Calculations on a full inhibitor layer of (dimethylamino)trimethylsilane (bound by SiMe3(NMe2) → SiC5H14N* + ½ H2) on pristine Pt(111) (1.67 nm² cell, 1.8 molecules per nm²) with r2SCAN+rVV10 yield a mean length of the C-Pt bonds to the surface of 2.06 Å, a mean length of the N-Pt bonds to the surface of 2.21 Å, a mean Bader charge of a molecule's largest adsorbed fragment of 0.08 e and a change in the cell's dipole moment from the uninhibited surface (positive if its positive end points outward) of 2.05 e Å. With RPBE ΔSCF on r2SCAN+rVV10 geometries, we obtain for an N atom (bonded to 2 C and Zr, and to Si of the surface; one of 3 alike) of intact adsorbed Zr(NMe2)4 on adsorbate-free CoSi2(111) cut to expose an intact Si-Co-Si sandwich layer (coverage 0.91 per nm²) (remark: its lab check passed, but had no case like this) a core-level N 1s binding energy (from the Fermi level, calibrated to one measured line) of 398.90 eV. With ωB97M-V//ωB97X-D3(BJ), we obtain for the gas-phase dissociative electron attachment e⁻ + MoCl2(PMe3) → MoCl(PMe3) + Cl⁻ (remark: not checked against measurements) a thermochemical threshold energy at 0 K of 0.54 eV. Calculations on Pd at the Zn position in wurtzite ZnO [#186] (net spin 2 μB at charge 0 and 1 μB at charge -1) with DD-r2SCAN (remark: from an extrapolated curve; such barriers missed their lab check, and real ones can be far lower) yield a classical capture barrier from the configuration-coordinate curves (hole capture at charge -1) of 1.04 eV. Calculations on the gas-phase reaction Ti(iPr)(NMe2)3 → Ti(NMe2)3 + iPr with CCSD(T)//PBE0-D3(BJ) yield a bond dissociation enthalpy at 298 K of 252.8 kJ/mol. With r2SCAN+rVV10, we obtain for the reaction Si-H* + MoO2Cl2 → Si-Cl* + MoHO2Cl (ligand's swap with surface hydrogen) on H-passivated Si(100)-(2×1), each dimer atom bonded to one H (1.18 nm² cell) a zero-point correction to the activation barrier (from the adsorbed state) of -0.02 eV, a zero-point correction to the transition-state energy (relative to the separated reactants) of 0.00 eV, a zero-point correction to the adsorption energy before reaction of 0.02 eV and a zero-point correction to the reaction energy (from the separated reactants to the separated products) of -0.02 eV. With DD-r2SCAN, we obtain for a N vacancy paired with As at the N position in wurtzite AlN (in the lowest form on its migration path) (remark: a rival form or path lies close; not checked against measurements) a relaxation volume (charge +1, Fermi level at the valence band top) of 15.8 Å³ and a relaxation volume (charge +1, Fermi level at the conduction band bottom) of 22.8 Å³. Calculations on the O interstitial in β-Si3N4 (neutral, 1e20 defects/cm³, averaged over directions) with PBEsol (partly with r2SCAN force constants) + T-matrix and Boltzmann transport (remark: the same calculation in r2SCAN missed its lab check; this method makes the pure crystal's conductivity far too high; a defect's relative effect may be much too large) yield a reduction of the lattice thermal conductivity at 300 K of 34 %.